First-principles data

formula, space group, theory, result
monoclinic cesium chromium plutonium chloride (CsCrPuCl6), #5, r2SCAN+U, formation energy -2.05 eV/atom
monoclinic intermetallic RhPd2Ga8, #12, r2SCAN meta-GGA, bulk modulus B_0 101 GPa